First-principles data

| compound | symmetry | case | method | remark | result |
|---|---|---|---|---|---|
| C7H7ClO4 | P-1 | +1.5% biaxial strain in the (010) plane | rVV10 | - | energy relative to the unstrained cell 0.274 meV/atom; mean in-plane stress, positive in tension 0.303 GPa |
| trigonal GaAlN2 | P3m1, #156 | +2.4% uniaxial strain along [11-20] | MACE-MPA-0+D3(BJ) (machine-learned potential) | - | energy relative to the unstrained cell 5.053 meV/atom; uniaxial stress, positive in tension 6.069 GPa |
| tetragonal NbGaBa2O6 | P4/mmm, #123 | -1.6% uniaxial strain along [100] | MACE-MPA-0 (machine-learned potential) | - | energy relative to the unstrained cell 2.405 meV/atom; uniaxial stress, positive in tension -3.538 GPa |
| pyrochlore calcium pyrotantalate | - | -2% biaxial strain in the (001) plane | PET-OMAD-S (machine-learned potential) | - | energy relative to the unstrained cell 9.552 meV/atom; mean in-plane stress, positive in tension -6.120 GPa |
| tetragonal carbon diselenide (CSe2) | P4_2/mnm, #136 | +0.75% shear strain between [110] and [001] | PBEsol+D3 | - | energy relative to the unstrained cell 0.056 meV/atom; shear stress 0.045 GPa |
| monoclinic Mo4ZrHfO16 | Pm, #6 | +0.8% biaxial strain in the (001) plane | PET-OMAD-S (machine-learned potential) | - | energy relative to the unstrained cell 0.772 meV/atom; mean in-plane stress, positive in tension 0.846 GPa |
| tetragonal Ru2PtNiBa2Ge4 | P-4m2, #115 | +1.5% biaxial strain in the (001) plane | DFT (r2SCAN) | doubtful | energy relative to the unstrained cell 3.934 meV/atom |
| cubic Zr3As4 | I-43d, #220 | -1.6% uniaxial strain along [001] | SevenNet-0 (machine-learned potential) | - | energy relative to the unstrained cell 1.342 meV/atom; uniaxial stress, positive in tension -1.388 GPa |
| rhombohedral Ga7P4Sb3 | R3m, #160 | +1.5% biaxial strain in the (11-20) plane | PET-OMat-S (machine-learned potential) | - | energy relative to the unstrained cell 4.146 meV/atom; mean in-plane stress, positive in tension 1.775 GPa |
| C3H9ClSi | P21/m | +1.8% shear strain between [001] and [010] | rVV10 | - | energy relative to the unstrained cell 0.038 meV/atom; shear stress 0.066 GPa |
| monoclinic GaWP | C2, #5 | +4.5% biaxial strain in the (001) plane, other dimensions held | MACE-MPA-0 (machine-learned potential) | - | energy relative to the unstrained cell 52.04 meV/atom; mean in-plane stress, positive in tension 11.39 GPa |
| trigonal ZnHg3S2Te2 | P3m1, #156 | -2.4% biaxial strain in the (0001) plane | DFT (PBEsol) | - | energy relative to the unstrained cell 9.205 meV/atom; mean in-plane stress, positive in tension -2.147 GPa |
| InAl3PAs3 | Pmm2 | -2.4% uniaxial strain along [001], other dimensions held | GFN1-xTB (tight binding) | - | energy relative to the unstrained cell 3.042 meV/atom; uniaxial stress, positive in tension -1.719 GPa |
| monoclinic Al4Cu2Co | C2/m, #12 | +3% biaxial strain in the (001) plane, other dimensions held | MACE-MPA-0 (machine-learned potential) | - | energy relative to the unstrained cell 18.08 meV/atom; mean in-plane stress, positive in tension 6.553 GPa |
| monoclinic sodium hydrogen selenide (NaHSe) | P2_1/m, #11 | +1.5% shear strain between [001] and [010] | PET-OMAD-S (machine-learned potential) | - | energy relative to the unstrained cell 0.047 meV/atom; shear stress 0.034 GPa |
| ZrWN2 | P-6 | -3% biaxial strain in the (0001) plane, other dimensions held | MACE-MPA-0 (machine-learned potential) | - | energy relative to the unstrained cell 41.95 meV/atom; mean in-plane stress, positive in tension -22.67 GPa |
| trigonal Zn2Mg4Ba3Sb6 | P31m, #157 | -2.4% uniaxial strain along [11-20], other dimensions held | PET-MAD-S 1.6 (machine-learned potential) | - | energy relative to the unstrained cell 4.319 meV/atom; uniaxial stress, positive in tension -1.898 GPa |
| monoclinic copper germanium selenide (Cu2GeSe3) | Cc, #9 | +0.5% uniaxial strain along [100] | DFT (PBEsol) | - | energy relative to the unstrained cell 0.125 meV/atom; uniaxial stress, positive in tension 0.411 GPa |
| WTiS2Se2 | P-6m2 | +2.4% biaxial strain in the (0001) plane, other dimensions held | rev-vdW-DF2 | - | energy relative to the unstrained cell 14.19 meV/atom; mean in-plane stress, positive in tension 4.703 GPa |
| cubic tungsten trisulphide (WS3) | Pm-3m, #221 | +0.5% uniaxial strain along [111] | TM | doubtful: the k-mesh, or the interpolation on it, may be too coarse | energy relative to the unstrained cell 0.135 meV/atom; uniaxial stress, positive in tension 0.357 GPa |
| indium(III) antimonide (InSb) | - | +0.8% biaxial strain in the (110) plane | SG4 | - | energy relative to the unstrained cell 1.019 meV/atom; mean in-plane stress, positive in tension 0.614 GPa |
| orthorhombic In5PAs4 | Imm2, #44 | +2.25% biaxial strain in the (100) plane | DFT (PBEsol) | - | energy relative to the unstrained cell 8.946 meV/atom; mean in-plane stress, positive in tension 2.458 GPa |
| A15 V3Ir | Pm-3n | +4.5% shear strain between [110] and [001] | PET-MAD-S 1.6 (machine-learned potential) | - | energy relative to the unstrained cell 10.03 meV/atom; shear stress 5.322 GPa |
| AlGaTe2 | P4/nmm | -1.5% biaxial strain in the (001) plane, other dimensions held | DFT (PBEsol) | - | energy relative to the unstrained cell 5.644 meV/atom; mean in-plane stress, positive in tension -2.484 GPa |